DFT results

r²SCAN run on BaCa2Zn2Ga2 (R-3m), (11-20) surface, 4.5 Å film finished: mean distance to the nearest neighbour = 2.758 Å, distance between the film's outermost nuclei = 3.090 Å, shortest distance between two atoms = 2.426 Å
r²SCAN run on SrCa2Ga (110) surface (P4/mmm), d_slab = 5.3 Å finished: mean distance to the nearest neighbour = 3.319 Å, distance between the film's outermost nuclei = 3.094 Å, shortest distance between two atoms = 3.061 Å
r²SCAN run on YNi2Ge (P63/mmc), (10-10) surface, 7.0 Å film finished: mean distance to the nearest neighbour = 2.452 Å, distance between the film's outermost nuclei = 5.360 Å, shortest distance between two atoms = 2.360 Å
r²SCAN run on MnGe (manganese monogermanide) (P6/mmm), (10-10) surface, d_slab = 7.2 Å finished: mean distance to the nearest neighbour = 2.485 Å, distance between the film's outermost nuclei = 5.739 Å, shortest distance between two atoms = 2.455 Å
r²SCAN run on BaSr2RhO5 (Immm), (010) surface, 11.9 Å film finished: mean distance to the nearest neighbour = 2.160 Å, distance between the film's outermost nuclei = 11.31 Å, shortest distance between two atoms = 1.921 Å
r²SCAN run on TiTa2Mo (010) surface (Immm), d_slab = 6.9 Å finished: mean distance to the nearest neighbour = 2.676 Å, distance between the film's outermost nuclei = 4.520 Å, shortest distance between two atoms = 2.640 Å
r²SCAN run on Pd6Ge2As (10-10) surface (P-62m), d_slab = 11.9 Å finished: mean distance to the nearest neighbour = 2.500 Å, distance between the film's outermost nuclei = 10.00 Å, shortest distance between two atoms = 2.438 Å
r²SCAN run on TiTaWAl (F-43m), (110) surface, 4.5 Å film finished: mean distance to the nearest neighbour = 2.658 Å, distance between the film's outermost nuclei = 2.542 Å, shortest distance between two atoms = 2.633 Å
r²SCAN run on BiIn2GaS6 (P21/m), (010) surface, 7.6 Å film finished: mean distance to the nearest neighbour = 2.393 Å, distance between the film's outermost nuclei = 7.317 Å, shortest distance between two atoms = 2.185 Å
PBEsol run on In2Al3P5 (11-20) surface (R3m), d_slab = 6.0 Å finished: mean distance to the nearest neighbour = 2.395 Å, distance between the film's outermost nuclei = 4.694 Å, shortest distance between two atoms = 2.319 Å
r²SCAN run on Sc2RuNi (110) surface (P4/mmm), d_slab = 13.5 Å finished: mean distance to the nearest neighbour = 2.673 Å, distance between the film's outermost nuclei = 11.30 Å, shortest distance between two atoms = 2.575 Å
r²SCAN run on LiScIrSb (110) surface (F-43m), d_slab = 9.0 Å finished: mean distance to the nearest neighbour = 2.659 Å, distance between the film's outermost nuclei = 9.825 Å, shortest distance between two atoms = 2.555 Å